Relaxed structures from a DFT study of interstitial F at the As core of the 30° Shockley partial in GaAs (F-43m)

They can include metastable forms and reference structures, such as a clean host or a free molecule. Learned potentials proposed many of the starting structures, and made any amorphous part.

The defect in the dipole's cell (As288FGa288, charge +1), relaxed in r2SCAN:
577
Lattice="21.4436 -19.6645 0.9696 20.3312 19.6645 -0.8532 0 0 16.0337" pbc="T T T"
As 12.489 9.397 -0.352
Ga 28.723 10.228 -0.291
As 17.186 6.13 -0.176
As 24.151 6.124 -0.154
Ga 26.457 6.939 -0.207
As 19.483 9.394 -0.167
As 26.426 9.391 -0.215
Ga 14.82 10.206 -0.231
Ga 21.799 10.206 -0.163
As 14.852 12.671 -0.206
Ga 24.112 13.479 -0.16
As 21.915 2.853 -0.067
Ga 17.246 3.677 -0.105
Ga 24.22 3.671 -0.095
Ga 19.506 6.938 -0.15
As 21.802 12.662 -0.13
Ga 17.181 13.483 -0.138
As 17.251 15.943 -0.051
As 24.136 15.933 -0.086
Ga 22.029 0.399 0.05
Ga 19.581 16.777 -0.029
As 12.977 -0.483 0.123
Ga 15.21 0.409 0.057
Ga 26.867 -2.859 0.242
Ga 12.993 -2.933 0.276
As 29.298 -6.942 0.407
As 31.644 -3.59 0.397
Ga 10.73 -6.298 0.466
Ga 31.625 -6.074 0.5
As 10.755 -3.892 0.468
As 8.392 -7.004 0.588
Ga 6.098 -2.893 0.708
Ga 33.998 -2.814 0.859
As 6.146 -0.431 0.864
Ga 3.913 0.442 0.952
As 41.224 -0.423 1.095
Ga 38.934 0.411 1.162
As 4.195 2.891 1.183
Ga 6.535 3.736 1.213
As 34.164 -0.371 1.287
As 6.646 6.179 1.354
Ga 34.49 3.747 1.505
As 34.53 6.189 1.539
Ga 9.025 6.895 1.642
Ga 11.322 10.244 1.629
As 9.571 -0.596 1.723
As 11.417 2.769 1.715
As 32.193 2.991 1.678
As 13.671 6.127 1.745
Ga 29.91 6.999 1.672
As 29.893 9.438 1.691
Ga 13.717 3.67 1.838
As 27.623 6.136 1.789
Ga 15.997 6.936 1.812
As 15.994 9.397 1.786
As 22.96 9.392 1.837
Ga 18.316 10.209 1.835
Ga 25.27 10.206 1.798
As 25.264 12.658 1.826
As 18.434 2.858 1.917
As 25.385 2.857 1.913
Ga 20.745 3.671 1.924
Ga 27.683 3.68 1.852
As 20.678 6.125 1.861
Ga 22.99 6.937 1.851
As 18.336 12.669 1.869
Ga 20.655 13.487 1.884
Ga 23.027 16.78 1.946
As 30.046 -0.411 1.956
Ga 25.524 0.403 2.013
As 20.71 15.946 1.969
As 16.28 -0.413 2.117
As 23.223 -0.418 2.052
Ga 11.772 0.361 2.057
Ga 18.576 0.407 2.073
As 18.728 -16.789 2.208
Ga 21.039 -15.955 2.169
As 21.047 -3.683 2.194
Ga 16.409 -2.866 2.218
Ga 23.361 -2.871 2.196
As 21.109 -13.5 2.251
Ga 16.502 -12.669 2.312
Ga 23.431 -12.683 2.258
As 16.507 -10.22 2.336
As 23.455 -10.225 2.291
Ga 18.816 -9.405 2.292
Ga 25.782 -9.413 2.335
As 18.794 -6.951 2.276
As 25.772 -6.954 2.309
Ga 21.107 -6.138 2.26
As 14.117 -3.705 2.305
As 28.056 -3.68 2.288
Ga 30.376 -2.825 2.325
Ga 14.159 -6.156 2.351
Ga 28.099 -6.138 2.383
Ga 9.552 -2.975 2.391
Ga 32.171 0.651 2.384
As 30.452 -10.278 2.493
Ga 11.878 -9.436 2.465
As 11.863 -6.995 2.491
As 32.792 -6.94 2.538
Ga 7.236 -6.191 2.608
As 7.251 -3.749 2.659
Ga 35.13 -6.156 2.756
As 35.19 -3.695 2.844
Ga 7.508 0.458 2.759
Ga 37.543 -2.894 2.93
As 2.835 -0.419 2.964
Ga 0.552 0.422 3.032
As 37.79 -0.438 3.148
As 7.671 2.87 3.197
Ga 35.505 0.364 3.254
As 35.617 2.854 3.463
As 10.156 5.869 3.604
Ga 33.382 6.99 3.562
Ga 31.087 3.846 3.692
As 31.053 6.261 3.68
Ga 12.397 6.895 3.704
As 12.485 9.385 3.653
Ga 28.738 10.23 3.715
Ga 10.1 2.94 3.757
As 28.844 2.86 3.844
As 17.188 6.127 3.829
Ga 26.465 6.951 3.799
As 19.488 9.396 3.84
As 26.433 9.403 3.792
Ga 14.81 10.208 3.776
Ga 21.804 10.212 3.844
As 14.842 12.677 3.804
Ga 24.13 13.492 3.847
As 14.934 2.853 3.869
As 21.919 2.856 3.938
Ga 17.253 3.671 3.902
Ga 24.221 3.672 3.912
As 24.159 6.128 3.853
Ga 19.506 6.938 3.858
As 21.816 12.671 3.876
Ga 17.171 13.484 3.874
As 24.184 15.952 3.92
Ga 22.063 0.403 4.047
Ga 28.918 0.378 3.982
As 17.233 15.944 3.969
Ga 19.56 16.774 3.984
As 19.769 -0.415 4.069
As 26.631 -0.422 4.06
Ga 15.057 0.403 4.095
As 22.18 -16.781 4.169
Ga 17.577 -15.963 4.227
Ga 24.51 -15.95 4.177
As 17.58 -3.688 4.219
As 24.535 -3.689 4.224
Ga 19.882 -2.869 4.189
As 12.745 -0.432 4.191
F 9.767 1.059 4.222
As 17.643 -13.505 4.301
As 24.585 -13.495 4.265
Ga 19.954 -12.682 4.263
Ga 26.922 -12.686 4.325
As 19.971 -10.225 4.294
Ga 22.289 -9.41 4.291
As 15.331 -6.964 4.34
As 22.271 -6.954 4.274
Ga 17.635 -6.141 4.281
Ga 24.593 -6.144 4.299
Ga 12.945 -2.872 4.3
Ga 26.855 -2.868 4.258
As 13.052 -10.239 4.437
As 26.956 -10.221 4.351
Ga 15.353 -9.412 4.351
As 29.301 -6.935 4.412
As 31.661 -3.586 4.402
Ga 29.296 -9.412 4.464
Ga 10.672 -6.125 4.479
Ga 31.631 -6.072 4.504
As 10.636 -3.647 4.484
As 8.386 -6.987 4.596
Ga 6.173 -2.891 4.712
As 6.418 -0.432 4.806
Ga 34.038 -2.85 4.853
Ga 4.1 0.417 4.931
Ga 32.255 0.647 4.867
As 41.153 -0.424 5.125
Ga 38.865 0.414 5.205
As 4.232 2.876 5.203
Ga 6.574 3.697 5.245
As 34.38 -0.436 5.283
As 6.655 6.153 5.359
Ga 34.511 3.752 5.483
As 34.538 6.192 5.547
Ga 9.03 6.904 5.487
As 32.229 2.972 5.642
Ga 11.323 10.248 5.622
As 13.681 6.14 5.728
Ga 29.905 7.007 5.71
As 29.891 9.444 5.71
As 11.494 2.82 5.832
Ga 27.674 3.684 5.831
As 27.618 6.141 5.798
Ga 16.006 6.946 5.815
As 15.999 9.404 5.789
As 22.96 9.391 5.844
Ga 18.322 10.211 5.84
Ga 25.27 10.203 5.807
As 25.259 12.653 5.84
As 18.442 2.859 5.925
As 25.378 2.856 5.922
Ga 13.787 3.691 5.857
Ga 20.75 3.672 5.932
As 20.681 6.126 5.868
Ga 22.992 6.937 5.856
As 18.342 12.669 5.872
Ga 20.661 13.489 5.887
Ga 23.035 16.785 5.939
As 30.245 -0.354 5.952
Ga 18.597 0.408 6.048
As 20.719 15.947 5.966
As 16.309 -0.42 6.068
As 23.196 -0.42 6.079
Ga 25.487 0.401 6.051
As 18.715 -16.787 6.221
Ga 21.03 -15.954 6.182
As 21.044 -3.685 6.208
Ga 16.412 -2.872 6.213
Ga 23.356 -2.872 6.209
Ga 11.624 0.416 6.248
As 21.105 -13.498 6.262
Ga 16.507 -12.666 6.319
Ga 23.428 -12.676 6.269
As 16.509 -10.217 6.349
As 23.456 -10.219 6.299
Ga 18.817 -9.404 6.303
Ga 25.785 -9.406 6.342
As 18.792 -6.951 6.29
As 25.781 -6.946 6.317
Ga 14.164 -6.16 6.344
Ga 21.105 -6.139 6.272
As 14.121 -3.711 6.284
As 28.079 -3.66 6.293
Ga 30.405 -2.789 6.323
Ga 11.878 -9.438 6.439
As 11.865 -6.998 6.429
Ga 28.111 -6.124 6.389
As 30.453 -10.273 6.49
As 32.789 -6.937 6.548
Ga 7.232 -6.203 6.625
Ga 9.531 -2.986 6.612
As 7.232 -3.764 6.705
Ga 35.126 -6.154 6.774
As 35.175 -3.691 6.879
As 2.872 -0.413 6.906
Ga 7.369 0.445 6.921
Ga 37.523 -2.881 6.951
Ga 0.583 0.423 6.989
As 9.531 -0.596 7.245
As 37.705 -0.419 7.203
Ga 35.408 0.44 7.342
As 7.773 2.864 7.259
As 35.599 2.899 7.483
As 10.151 6.098 7.6
Ga 33.374 6.995 7.568
Ga 10.162 3.625 7.67
Ga 31.088 3.729 7.678
As 31.072 6.181 7.679
Ga 12.488 6.927 7.711
As 12.492 9.405 7.657
Ga 28.724 10.228 7.726
As 28.816 2.884 7.842
As 17.196 6.136 7.835
Ga 26.458 6.939 7.81
As 19.488 9.399 7.849
As 26.427 9.391 7.802
Ga 14.823 10.211 7.783
As 14.854 12.675 7.81
Ga 29.003 0.438 7.916
As 14.976 2.853 7.885
Ga 17.277 3.682 7.919
Ga 24.22 3.672 7.922
As 24.151 6.125 7.863
Ga 19.513 6.943 7.866
Ga 21.803 10.21 7.853
As 21.806 12.667 7.886
Ga 17.183 13.486 7.878
Ga 24.116 13.483 7.857
As 24.142 15.938 7.931
As 26.703 -0.41 8.037
As 21.916 2.854 7.95
As 17.251 15.945 7.966
Ga 19.581 16.778 7.987
As 12.969 -0.466 8.143
As 19.729 -0.414 8.088
Ga 15.21 0.406 8.078
Ga 22.03 0.4 8.068
As 22.185 -16.781 8.172
Ga 17.577 -15.959 8.243
Ga 24.514 -15.952 8.178
As 17.565 -3.685 8.23
As 24.546 -3.682 8.229
Ga 19.87 -2.867 8.199
As 17.642 -13.502 8.312
As 24.592 -13.497 8.267
Ga 19.954 -12.681 8.274
Ga 26.932 -12.692 8.324
As 19.975 -10.224 8.303
Ga 22.292 -9.408 8.3
As 22.278 -6.952 8.281
Ga 17.623 -6.139 8.291
Ga 24.599 -6.139 8.305
Ga 12.995 -2.915 8.307
Ga 26.867 -2.86 8.258
As 13.031 -10.22 8.444
As 26.955 -10.227 8.358
Ga 15.341 -9.412 8.36
As 15.316 -6.96 8.35
As 29.298 -6.942 8.421
As 31.644 -3.589 8.414
Ga 29.292 -9.42 8.464
Ga 10.732 -6.298 8.48
Ga 31.624 -6.074 8.514
As 10.76 -3.891 8.481
As 8.394 -7.003 8.605
Ga 6.106 -2.888 8.724
Ga 33.997 -2.814 8.876
As 6.15 -0.415 8.856
Ga 3.91 0.447 8.973
As 41.222 -0.422 9.112
Ga 38.933 0.412 9.179
As 4.226 2.889 9.211
As 34.163 -0.371 9.303
Ga 6.596 3.689 9.259
As 6.641 6.148 9.379
Ga 34.489 3.747 9.521
As 34.529 6.189 9.555
Ga 8.989 6.93 9.574
Ga 11.329 10.249 9.636
As 11.431 2.807 9.73
As 32.191 2.991 9.695
As 13.689 6.13 9.745
Ga 29.91 6.998 9.689
As 29.893 9.436 9.707
As 9.583 -0.62 9.769
Ga 13.746 3.673 9.834
As 27.623 6.136 9.806
Ga 16.014 6.942 9.825
As 15.998 9.401 9.801
Ga 25.27 10.205 9.815
As 25.263 12.657 9.843
As 18.444 2.857 9.944
As 25.385 2.857 9.931
Ga 20.752 3.672 9.946
Ga 27.682 3.679 9.869
As 20.679 6.126 9.879
Ga 22.991 6.938 9.868
As 22.961 9.393 9.854
Ga 18.321 10.211 9.85
As 18.338 12.671 9.885
Ga 20.657 13.488 9.9
As 30.045 -0.412 9.973
Ga 25.525 0.403 10.03
As 20.711 15.946 9.985
Ga 23.027 16.778 9.962
As 16.282 -0.416 10.137
As 23.224 -0.418 10.069
Ga 11.774 0.386 10.081
Ga 18.579 0.406 10.093
As 18.727 -16.789 10.226
Ga 21.038 -15.955 10.188
As 21.049 -3.683 10.21
Ga 16.412 -2.869 10.237
Ga 23.361 -2.87 10.212
As 21.11 -13.5 10.269
Ga 16.501 -12.67 10.328
Ga 23.433 -12.682 10.275
As 23.455 -10.225 10.308
Ga 18.816 -9.405 10.308
As 18.795 -6.952 10.292
As 25.772 -6.955 10.326
Ga 21.107 -6.138 10.276
As 14.122 -3.71 10.323
As 28.056 -3.682 10.305
Ga 30.376 -2.826 10.342
As 16.507 -10.221 10.351
Ga 25.782 -9.414 10.35
Ga 14.161 -6.161 10.368
Ga 28.1 -6.14 10.398
Ga 9.56 -3.005 10.412
Ga 32.17 0.651 10.401
As 30.45 -10.257 10.506
Ga 11.879 -9.44 10.481
As 11.864 -6.999 10.505
As 32.793 -6.937 10.554
Ga 7.236 -6.195 10.623
As 7.252 -3.751 10.675
Ga 35.132 -6.155 10.772
Ga 7.495 0.418 10.752
As 35.19 -3.694 10.861
Ga 37.543 -2.893 10.947
As 2.833 -0.421 10.98
Ga 0.55 0.423 11.047
As 37.788 -0.438 11.164
Ga 35.504 0.364 11.271
As 7.799 2.832 11.263
As 35.614 2.854 11.48
As 10.161 6.069 11.62
Ga 33.381 6.989 11.579
Ga 10.177 3.582 11.653
Ga 31.087 3.846 11.708
As 31.052 6.26 11.697
Ga 12.49 6.924 11.725
As 12.492 9.401 11.67
Ga 28.738 10.227 11.731
As 17.187 6.125 11.847
Ga 26.465 6.95 11.816
As 26.432 9.401 11.809
Ga 14.822 10.214 11.793
As 14.844 12.68 11.821
As 14.927 2.851 11.882
As 28.844 2.86 11.861
Ga 17.251 3.669 11.923
Ga 24.223 3.672 11.931
As 24.159 6.127 11.87
Ga 19.507 6.937 11.876
As 19.486 9.395 11.857
Ga 21.803 10.21 11.862
As 21.815 12.669 11.893
Ga 17.174 13.485 11.892
Ga 24.129 13.49 11.864
As 24.182 15.95 11.936
Ga 28.918 0.378 11.999
As 21.921 2.855 11.96
As 17.233 15.944 11.986
Ga 19.56 16.774 12.001
As 19.772 -0.417 12.086
As 26.632 -0.423 12.077
Ga 15.057 0.405 12.11
Ga 22.065 0.403 12.065
As 22.186 -16.78 12.185
Ga 17.573 -15.963 12.243
Ga 24.519 -15.95 12.191
As 17.583 -3.69 12.237
As 24.535 -3.688 12.24
Ga 19.884 -2.87 12.206
As 12.734 -0.438 12.209
As 17.642 -13.505 12.318
As 24.589 -13.495 12.283
Ga 19.953 -12.681 12.279
Ga 26.925 -12.686 12.345
As 19.97 -10.224 12.31
Ga 22.288 -9.409 12.307
As 22.271 -6.953 12.29
Ga 17.636 -6.143 12.298
Ga 24.593 -6.143 12.314
Ga 12.943 -2.886 12.313
Ga 26.855 -2.869 12.275
As 26.954 -10.222 12.368
Ga 15.354 -9.417 12.367
As 15.334 -6.97 12.355
As 29.301 -6.935 12.43
As 31.661 -3.587 12.419
As 13.052 -10.241 12.454
Ga 29.291 -9.411 12.484
Ga 10.675 -6.141 12.496
Ga 31.631 -6.073 12.522
As 10.639 -3.666 12.504
As 8.385 -6.991 12.613
Ga 6.172 -2.896 12.728
As 6.411 -0.433 12.823
Ga 34.039 -2.851 12.871
Ga 4.09 0.42 12.945
Ga 32.255 0.647 12.885
As 41.151 -0.424 13.139
Ga 38.863 0.415 13.22
As 4.248 2.877 13.212
As 34.379 -0.436 13.3
Ga 6.603 3.677 13.266
As 6.649 6.14 13.381
Ga 34.51 3.752 13.501
As 34.537 6.192 13.564
Ga 8.993 6.921 13.594
As 32.229 2.972 13.659
Ga 29.905 7.006 13.727
As 29.891 9.443 13.728
Ga 11.328 10.247 13.651
As 11.381 2.783 13.762
Ga 27.675 3.684 13.848
As 13.672 6.109 13.761
As 27.618 6.14 13.815
Ga 16.001 6.93 13.836
As 15.993 9.392 13.808
Ga 25.267 10.199 13.825
As 18.434 2.857 13.946
As 25.38 2.856 13.94
Ga 13.718 3.644 13.854
As 20.678 6.124 13.887
Ga 22.99 6.935 13.874
As 22.957 9.389 13.862
Ga 18.317 10.204 13.858
As 25.256 12.649 13.858
As 18.339 12.664 13.89
Ga 20.658 13.486 13.904
As 30.245 -0.355 13.969
Ga 20.745 3.67 13.951
As 20.716 15.944 13.983
Ga 23.033 16.783 13.956
As 16.307 -0.421 14.082
As 23.197 -0.421 14.097
Ga 18.596 0.406 14.063
Ga 25.488 0.401 14.068
As 18.712 -16.787 14.235
Ga 21.027 -15.952 14.193
As 21.045 -3.685 14.226
Ga 16.413 -2.874 14.228
Ga 23.357 -2.873 14.226
As 21.105 -13.497 14.277
Ga 16.507 -12.667 14.336
Ga 23.427 -12.673 14.285
As 23.455 -10.216 14.315
Ga 18.817 -9.404 14.321
As 18.793 -6.951 14.307
As 25.78 -6.942 14.332
Ga 21.105 -6.139 14.289
As 14.125 -3.721 14.293
As 28.08 -3.661 14.31
Ga 30.405 -2.789 14.34
Ga 11.627 0.375 14.285
As 16.509 -10.218 14.367
Ga 25.783 -9.401 14.358
As 11.866 -7.002 14.45
Ga 14.166 -6.169 14.358
Ga 28.111 -6.124 14.408
As 30.452 -10.265 14.514
Ga 11.878 -9.442 14.457
As 32.789 -6.939 14.567
Ga 7.228 -6.209 14.642
Ga 9.526 -3.011 14.625
As 7.224 -3.772 14.722
Ga 35.127 -6.155 14.793
As 35.175 -3.692 14.896
As 2.868 -0.414 14.921
Ga 37.523 -2.882 14.968
Ga 0.58 0.423 15.003
Ga 7.345 0.43 14.961
As 9.514 -0.624 15.244
As 37.706 -0.42 15.22
As 7.751 2.853 15.297
Ga 35.408 0.44 15.359
As 35.599 2.899 15.5
As 10.144 6.077 15.649
Ga 33.374 6.995 15.586
Ga 10.144 3.595 15.69
Ga 31.089 3.729 15.696
As 31.072 6.181 15.696
Ga 12.479 6.916 15.74
Ga 29.004 0.439 15.933
As 14.931 2.85 15.899
As 28.817 2.884 15.86
As 19.728 -0.415 16.103
As 26.704 -0.409 16.054
As 22.181 -16.781 16.18
Ga 24.507 -15.949 16.182
As 17.564 -3.684 16.248
As 24.546 -3.682 16.247
Ga 19.869 -2.867 16.215
Ga 17.577 -15.959 16.26
As 17.642 -13.501 16.329
As 24.591 -13.494 16.281
Ga 19.953 -12.681 16.291
Ga 26.927 -12.679 16.345
As 19.974 -10.224 16.32
Ga 22.292 -9.408 16.318
As 22.277 -6.951 16.299
Ga 17.623 -6.139 16.309
Ga 24.599 -6.139 16.323
As 26.953 -10.217 16.37
Ga 15.341 -9.412 16.378
As 15.316 -6.96 16.369
As 13.031 -10.22 16.463
Ga 29.294 -9.42 16.498
